Within PET-MAD-S 1.6 (machine-learned potential), Au$_{4}$InTlK$_{2}$I$_{8}$ (space group No. 16) (remark: doubtful: the cell and its end members may not have kept one structure) is found to have an energy of mixing from KTlAu2I4 and KInAu2I4 in the I222 structure of -0.007 meV/atom.